Computed values

Task: estimate the r2SCAN+rVV10 result for initially bare Si0.5Ge0.5(100), with buckled dimers (p(2×2)), after adsorbing 6.5 HCl per nm² (1.23 nm² cell) (remark: a rebuilt layer, which a real surface needn't reach; from a provisional projection; one random arrangement of the alloy).
Answer: mean Cl-Si ICOHP (added Cl bonded to 1 Si) -7.23 eV and mean Cl-Si bond order ICOBI (added Cl bonded to 1 Si) 0.89